DFT results

Within r²SCAN+rVV10, a surface Ni atom (bonded to H and 4 Si, and to B of the adsorbate; 0.2 Å above the adsorbate-free surface's top heavy atom) beside reacted B2H6 (split into B2H5 (on Ni and Si) and H (on Si)) on pristine NiSi(010) in the Pnma setting with b as the smallest lattice parameter (at a coverage of 0.89/nm²) (remark: the thin slab distorts; the surface is metastable, as it has a lower form; other products may be lower) is found to have a Ni-H bond distance of 1.71 Å, a min. Ni-Si bond distance of 2.23 Å, a d_max(Ni–Si) of 2.34 Å and a length of the Ni-B bond to the adsorbed species of 2.21 Å.